formula; space group; theory; states at the Fermi level [per eV per atom]
YCuAl; Pnma, no. 62; DFT-r2SCAN; 0.62
Zr2RuCu; P4/mmm, no. 123; DFT-r2SCAN; 0.73
chromium titanium aluminum carbide; P63/mmc, no. 194; DFT-r2SCAN; 0.37
LaRu4Sb12; Im-3; DFT-r2SCAN; 0.49
Si3C; P-4m2; DFT-r2SCAN; 0.073
Ti6CoAl2; P-62m, no. 189; DFT-r2SCAN; 1.01
ScMn6Ge6; P6/mmm, no. 191; DFT-r2SCAN; 0.23
La3Pd3Cu; C2/m; DFT-r2SCAN; 0.75